Compound  Functional  Remark  Ideal work of separation [J m⁻²]
YGe(001) grown on CaCd₂Sb₂(0001)  r2SCAN+rVV10  this method failed a lab check: work of separation  1.27